Computed values

hexagonal ScZn2 (P-62m, #189), Ti at the Sc position, 1 of 9 replaced by HSE => ΔE_sub 0.9 eV
tetragonal Al4CoCu3 (P4/mmm, #123), (110)-oriented surface, 4.1-Å-thick slab by HSE => computed band gap 0.0 eV